REBO (force field) run on MoS2, sheet, -2% uniaxial strain along a shortest lattice vector finished: lowest optical phonon frequency at Γ (imaginary shown as negative) = 282.1 cm⁻¹
PET-MAD-S 1.6 (machine-learned potential) run on InAl2P2Sb (P3m1) finished: lowest optical phonon frequency at Γ (imaginary shown as negative) = 42.53 cm⁻¹